First-principles data

Formula  Space group  Case  Theory  Remark  v_F (Fermi-surface average) [×10⁵ m/s]
cubic Au3Cd  Pm-3m, No. 221  r2SCAN-relaxed structure  r²SCAN + spin-orbit coupling  -  12.7
SrHg  Pm-3m  r2SCAN structure  r²SCAN + spin-orbit coupling  -  7.44
Ni2Ta9S6  P-62m  r2SCAN structure  LAK  -  2.15
B19 WIr  Pmma  r2SCAN structure, axes b < a < c  LAK  -  6.80
cubic CLa3Pb  Pm-3m, No. 221  r2SCAN-relaxed structure  DFT-HSE06  -  5.19
hexagonal AlSn3Zr5  P6_3/mcm, No. 193  r2SCAN-relaxed structure  LAK  -  3.51
tetragonal B2CRh2Y  I4/mmm, No. 139  r2SCAN-relaxed structure  DFT-HSE06  -  7.60
tetragonal NiSi3Sr  I4mm, No. 107  r2SCAN-relaxed structure  r²SCAN + spin-orbit coupling  -  7.29
beta-AlB4Lu  -  r2SCAN-optimized geometry with lattice parameters c < a < b  DFT-r2SCAN  -  8.56
tetragonal In3Zr  I4/mmm, No. 139  r2SCAN-relaxed structure  DFT-r2SCAN  -  7.71
orthorhombic La2PbZn5  Cmcm, No. 63  DFT-r2SCAN optimised structure, a_0 < c_0 < b_0  r²SCAN + spin-orbit coupling  -  4.00
cubic InNb3  Pm-3n, No. 223  r2SCAN-relaxed structure  DFT-HSE06  the lattice has imaginary phonons at 295 K in one or more functionals  3.49
monoclinic BaRh2Si2  P2_1/c, No. 14  relaxed using the r2SCAN functional, b the shortest axis and a the longest  DFT-HSE06  -  4.48
cubic BRh6Ti2  Fm-3m, No. 225  r2SCAN-relaxed structure  DFT-HSE06  -  5.61
orthorhombic Ga3PdSr  Cmcm, No. 63  r2SCAN-optimized geometry with lattice parameters c < a < b  LAK  -  7.35
trigonal I2La2P  P-3m1, No. 164  r2SCAN-relaxed structure  DFT-PBEsol  without dispersion, so weakly bound layers or chains may lie too far apart  4.94
1H-AlCaSi  -  r2SCAN-relaxed structure  DFT-PBEsol  -  6.85
monoclinic BaIr2Si2  P2_1/c, No. 14  relaxed using the r2SCAN functional, b the shortest axis and a the longest  r²SCAN + spin-orbit coupling  -  3.59
orthorhombic Ca4Ge3Ni4  Cmcm, No. 63  r2SCAN-optimized geometry with lattice parameters a < b < c  DFT-HSE06  -  6.37
SrPtIn4  Cmcm  r2SCAN structure, axes a < c < b  LAK  -  8.76
rhombohedral OZr3  R-3c, No. 167  r2SCAN-relaxed structure  DFT-r2SCAN  -  3.16
orthorhombic NaTl  Cmcm, No. 63  structure relaxed with r2SCAN, axes chosen so that a > b > c  DFT-HSE06  -  9.08
RbIn4  I4/mmm  r2SCAN structure  DFT-r2SCAN  -  9.49
CaNiGa2  Cmcm  r2SCAN structure, axes a < c < b  DFT-PBEsol  -  6.17